DFT results

formula, case, theory, remark, effective number of neighbours coordinating neodymium, maximum Nd displacement from the ideal position [Å], mean aluminum–ligand distance [Å], length of the shortest bond to any aluminum atom [Å], effective number of neighbours coordinating aluminum, maximum Al displacement from the ideal position [Å]
"BaTiO₃ (perovskite, 8 f.u. cell, 6 Nd in place of Ba, 6 Al in place of Ti)", "one quasi-random cell, stress-free, space group Ama2", r2SCAN+rVV10, not checked against measurements, 10.5, 0.13, 1.911, 1.892, 6, 0.03